DFT results

Sr$_{4}$O$_{3}$F$_{2}$ (C2/m) by PBEsol (remark: doubtful) → hole effective mass (harmonic mean over directions) 2.054 m₀
stannite Ag$_{2}$CdSnSe$_{4}$, (110)-plane biaxial strain: +1.5% by PET-OMat-S (machine-learned potential) → lowest zone-center optical phonon frequency (negative if imaginary) 31.39 cm^-1
Ga$_{4}$Al$_{2}$NSb$_{5}$ (P3m1) by SevenNet-0 (machine-learned potential) → heat of formation -0.01 eV/atom
MgCuZn$_{2}$Se$_{4}$ (I$\bar{4}$2m), at the lattice parameters of MgAgZn$_{2}$Se$_{4}$ by HSE06 → lowest zone-center optical phonon frequency (negative if imaginary) 63.44 cm^-1
SrBaSi (P4$_{2}$/mmc) by LDA (remark: without LO-TO splitting) → ω$_{max}$(Γ) 217 cm^-1
AlNbO$_{4}$ (I4$_{1}$md) by PBEsol → electron effective mass 1.61 m₀
LiCaCl3 (R3c) by rev-vdW-DF2 → heat of formation -2.37 eV/atom
ordered ZnSe$_{0.125}$Te$_{0.875}$ (P3m1), (10$\bar{1}$0)-plane biaxial strain: -2% by Stillinger-Weber (force field) (remark: without LO-TO splitting) → ω$_{max}$(Γ) 308 cm^-1